Formula; Space group; Functional; Remark; Result
Ca3CuAg (102); Pmc21, no. 26; r²SCAN+rVV10; -; surface energy σ 0.76 J m-2
La16YNi7Ir8O48; P-1, no. 2; r²SCAN+U; the magnetic order is undecided; magnetic moment 0.01 Bohr magnetons per atom
stannite copper magnesium tin sulfide (102); -; r²SCAN; -; H2O adsorption energy (r2SCAN) -1.35 eV
Ge3Te2Se; P-3m1; HSE06; -; theoretical energy band gap 0.42 eV